Calculated properties

According to LDA (VWN), V6Mo (space group R-3) has a near-Fermi-level density of states (DOS, window half-width ≈ 0.2 eV) of 1.478 states/eV per atom. At the r²SCAN level, the (010) surface of Ba2Ag (space group Pnma) (9.5 Å film) shows a near-Fermi-level density of states (DOS, window half-width ≈ 0.2 eV) of 1.187 states/eV per atom.